First-principles data

At the r2SCAN+U level, V2O3 in Pbca, orthorhombic shows an electron effective mass m* of 7.20 m0. According to DFT-r2SCAN, RhLaS3 in Pnma, orthorhombic has an electron effective mass m* of 0.82 m0.